Task: estimate the r2SCAN+rVV10 result for 2H-phase MoTe₂ (P63/mmc) with 6.25% substitution of I for Te (dopant density 1.6×10²¹ cm⁻³) (bulk layered host, neutral dopants in periodic supercell geometry, lattice parameters held at undoped r2SCAN+rVV10 values, site sym. 3m) (remark: not checked against measurements; another form is close in energy, and other methods may prefer it).
Answer: avg. NN bond length at the I atom 2.744 Å, displacement of the I atom from its ideal lattice site 0.21 Å, avg. NN bond length of the replaced host atom (undoped) 2.722 Å, mean linear strain ε_lin if the fixed-cell constraint were released 0.090 %, fractional change in the c lattice constant if the supercell were relaxed 0.436 % and relative linear expansion perpendicular to c expected on cell optimization -0.083 %